DFT results

Cs₆PtSeI₂ [#129]; HSE06 hybrid DFT; calculated electronic band gap: 2.4 eV
Sr2SiO3Br2 [I4/m]; DD-r²SCANH with spin-orbit coupling; calculated electronic band gap: 7.3 eV